Calculated properties

We ran MACE-MPA-0 (machine-learned potential) on ScTiPbN (P63mc) and found that its energy relative to the P-3m1 ordering with 0% unlike pairs is -22.33 meV/atom.